DFT results

Crystal, Space group, Case, Theory, Remark, Substitution energy [eV]
BaMgGa, P4/nmm, "Cd substituting for Ga, 1 in 8", DFT (LDA), doubtful: it includes the strain energy of another functional's geometry, 0.40
Y-Cu-Al compound Y3CuAl3, "P-1, no. 2", "Ge substituting for Al (next to 2 Al), sublattice concentration 1/12", PET-OMAD-S (machine-learned potential), -, -1.40
Nb-Ru-Al compound NbRu2Al, "Fm-3m, no. 225", "vanadium substituting for Al, sublattice concentration 1/8", PET-OMat-S (machine-learned potential), -, 1.66
β-Ge2Mo, "I4/mmm, no. 139", "Cd substituting for Ge, sublattice concentration 1/18", DFT-HSE06, -, 1.95